Calculated properties

Ta7Ir (Pm-3, #200) by PET-MAD-S 1.6 (machine-learned potential) (remark: without LO-TO splitting) => maximum zone-center phonon frequency (no LO-TO splitting) 226 1/cm
Bi2AsN (P4/mmm) by DFT-PBEsol (remark: without LO-TO splitting) => maximum zone-center phonon frequency (no LO-TO splitting) 154 1/cm
Sr3AsBr3 (Pm-3m, #221) by r2SCAN+D3(BJ) (remark: without LO-TO splitting) => maximum zone-center phonon frequency (no LO-TO splitting) 156 1/cm
AlTe (R-3m) by PET-OMAD-S+D3(BJ) (machine-learned potential) (remark: without LO-TO splitting) => maximum zone-center phonon frequency (no LO-TO splitting) 434 1/cm
SrMn2Sb2 (P-3m1, #164), -2% equibiaxial strain in (0001) by hybrid DFT (HSE06) (remark: not the ground state; doubtful: it relaxed to a cell whose proportions differ from the given one's by over 8%; without LO-TO splitting) => maximum zone-center phonon frequency (no LO-TO splitting) 185 1/cm
CdSnAs2 (P-4m2) by DFT (r2SCAN) (remark: without LO-TO splitting) => maximum zone-center phonon frequency (no LO-TO splitting) 225 1/cm
SrN3Br (P21/m), on the lattice of SrN3Cl by DFT (r2SCAN) (remark: without LO-TO splitting) => maximum zone-center phonon frequency (no LO-TO splitting) 2176 1/cm
TaRu2In (Fm-3m, #225) by DFT-PBEsol (remark: without LO-TO splitting) => maximum zone-center phonon frequency (no LO-TO splitting) 226 1/cm
KInO2 (P63/mmc), -1% biaxial strain in the (11-20) plane by N12 (remark: without LO-TO splitting) => maximum zone-center phonon frequency (no LO-TO splitting) 509 1/cm
VTiSiC3 (P3m1, #156), +2.4% shear, axes [11-20] and [1-100] by PET-OMAD-S (machine-learned potential) (remark: without LO-TO splitting) => maximum zone-center phonon frequency (no LO-TO splitting) 779 1/cm
Ge2SSe3 (Pm) by r2SCAN+D3(BJ) (remark: without LO-TO splitting) => maximum zone-center phonon frequency (no LO-TO splitting) 339 1/cm
rock-salt lead(II) selenide (Fm-3m, #225), +6.75% shear, axes [110] and [001] by rVV10 (remark: without LO-TO splitting) => maximum zone-center phonon frequency (no LO-TO splitting) 55 1/cm [experiment: unstrained PbSe (Fm-3m): zone-centre TO phonon = 44 cm⁻¹ (300 K)]